| Formula | Theory | Remark | Result |
|---|---|---|---|
| the reaction W(CH3)5* → W(CH3)4* + CH3* on Si-terminated tetragonal WSi2(112) | harmonic transition-state theory on rev-vdW-DF2 | this method missed its lab check on barriers; further bonds break past the saddle | log10 of the forward rate constant in s⁻¹ (200 °C) 12.3; log10 of the forward rate constant in s⁻¹ (300 °C) 12.5; log10 of the forward rate constant in s⁻¹ (400 °C) 12.6; log10 of the backward rate constant in s⁻¹ (300 °C, per site at unit coverages) -7.6 |
| reaction cyclo[C(CF3)CHC(CF3)OSiO]* → SiOC(CF3)(CHC(CF3)(O))* on Rh(111) | harmonic transition-state theory on rev-vdW-DF2 | this method missed its lab check on barriers | log10 of the forward rate constant in s⁻¹ (200 °C) 10.5; log10 of the forward rate constant in s⁻¹ (300 °C) 10.8; log10 of the forward rate constant in s⁻¹ (400 °C) 11.1; log10 of the backward rate constant in s⁻¹ (300 °C) 11.1 |